First-principles data

r2SCAN run on Ag3Pt (#139) finished: elastic stiffness constant C13 = 124.8 GPa, elastic stiffness constant C33 = 161.4 GPa, elastic stiffness constant C44 = 60.92 GPa, νH = 0.370, longitudinal sound velocity vl (polycrystalline) = 3.807 km/s, transverse wave speed cT in a polycrystalline solid = 1.727 km/s